Calculated properties

- monoclinic CdMg₃ZnS₂Te₃ (space group Cm): PET-OMAD-S+D3(BJ) (machine-learned potential) G_H 15.09 GPa, Hill-averaged Young's modulus 41.06 GPa, frequency of the highest optical mode at Γ in the computed cell 362.1 1/cm, ΔE_mix vs. Cm CdZn₄S₂Te₃ and Cm CdMg₄S₂Te₃ 35.00 meV per atom, Poisson's ratio (Voigt–Reuss–Hill average) 0.360, polycrystalline P-wave velocity 3.999 km/s
- triclinic BaAu₂SiTe₃Se (space group P1): DFT (PBEsol) G_H 10.51 GPa, Hill-averaged Young's modulus 27.89 GPa, Poisson's ratio (Voigt–Reuss–Hill average) 0.327, polycrystalline P-wave velocity 2.400 km/s, polycrystalline shear wave velocity 1.216 km/s
- monoclinic BeAg₂I₃Br (space group Cm): PET-OMAD-S (machine-learned potential) G_H 5.57 GPa, Hill-averaged Young's modulus 14.93 GPa, frequency of the highest optical mode at Γ in the computed cell 475.6 1/cm, ΔE_mix vs. I4̄2m BeAg₂I₄ and I4̄2m BeAg₂Br₄ 0.382 meV per atom, Poisson's ratio (Voigt–Reuss–Hill average) 0.341, polycrystalline P-wave velocity 2.139 km/s
- orthorhombic HfSnS₂Se₂ (space group Imm2): PET-OMAD-S (machine-learned potential) G_H 23.90 GPa, Hill-averaged Young's modulus 59.44 GPa, Poisson's ratio (Voigt–Reuss–Hill average) 0.243, polycrystalline P-wave velocity 3.442 km/s, polycrystalline shear wave velocity 2.004 km/s, elastic-constant Debye temperature T_D 229.0 K
- triclinic Tl₄H₄Te₃Se (space group P1): SevenNet-l3i5+D3(BJ) (machine-learned potential) G_H 4.68 GPa, Hill-averaged Young's modulus 12.94 GPa, frequency of the highest optical mode at Γ in the computed cell 4019 1/cm, Poisson's ratio (Voigt–Reuss–Hill average) 0.382, polycrystalline P-wave velocity 1.964 km/s, polycrystalline shear wave velocity 0.857 km/s
- trigonal CsSrGaCl₆ (space group P312): MACE-MPA-0+D3(BJ) (machine-learned potential) G_H 5.06 GPa, Hill-averaged Young's modulus 13.63 GPa, elastic tensor component C11 25.09 GPa, elastic tensor component C12 15.90 GPa, elastic tensor component C13 10.80 GPa, elastic tensor component C33 15.89 GPa
- RuCu (space group I41/amd): PET-OMat-S (machine-learned potential) G_H 59.58 GPa, Hill-averaged Young's modulus 162.8 GPa, elastic tensor component C11 253.6 GPa, elastic tensor component C12 175.0 GPa, elastic tensor component C13 172.9 GPa, elastic tensor component C33 286.1 GPa
- orthorhombic GaAl₂P₃ (space group Imm2): DFT (r2SCAN) G_H 54.08 GPa, Hill-averaged Young's modulus 135.2 GPa, Poisson's ratio (Voigt–Reuss–Hill average) 0.250, Vickers hardness (empirical model) 8.167 GPa, polycrystalline P-wave velocity 7.436 km/s
- Y2AgSn (space group P4/mmm): PET-OMAD-S (machine-learned potential) G_H 25.55 GPa, Hill-averaged Young's modulus 67.60 GPa, elastic tensor component C11 92.49 GPa, elastic tensor component C12 34.93 GPa, elastic tensor component C13 58.80 GPa, elastic tensor component C33 89.84 GPa
- rhombohedral Sr₂PdAl (space group R3m): PET-OMat-S (machine-learned potential) G_H 9.56 GPa, Hill-averaged Young's modulus 26.41 GPa, elastic tensor component C11 48.54 GPa, elastic tensor component C12 30.58 GPa, elastic tensor component C13 28.30 GPa, elastic tensor component C33 62.34 GPa
- triclinic Mg₃ZnGe₄As₈ (space group P1): PET-OMat-S (machine-learned potential) G_H 27.00 GPa, Hill-averaged Young's modulus 69.12 GPa, frequency of the highest optical mode at Γ in the computed cell 288.6 1/cm, ΔE_mix vs. Pna21 ZnGeAs₂ and Pna21 MgGeAs₂ 5.041 meV per atom, Poisson's ratio (Voigt–Reuss–Hill average) 0.280, polycrystalline P-wave velocity 4.562 km/s
- cubic TaRhCo₄ (space group F4̄3m): PET-OMat-S (machine-learned potential) G_H 82.59 GPa, Hill-averaged Young's modulus 218.4 GPa, elastic tensor component C11 312.1 GPa, elastic tensor component C12 151.2 GPa, elastic tensor component C44 84.08 GPa, Poisson's ratio (Voigt–Reuss–Hill average) 0.322